DFT results

We ran SevenNet-l3i5 (machine-learned potential) on orthorhombic PtZn [Pmmn] and found that its bulk modulus is 136 GPa.

We ran PET-MAD-S 1.6 (machine-learned potential) on tetragonal Li2MgSnS4 [I-4] and found that its bulk modulus is 39 GPa.

When rhombohedral Mg3La4Sn [R-3m] is calculated with MACE-MPA-0 (machine-learned potential), the bulk modulus is 40 GPa.

We ran HSE06 on hexagonal TaGeSe2 [P6_3/mmc] and found that its bulk modulus is 72 GPa.